GaAl4N5 (space group No. 87) / r2SCAN+D4 / theoretical energy band gap: 4.17 eV
InPS3 (space group C2/m) / sX-LDA / theoretical energy band gap: 0.80 eV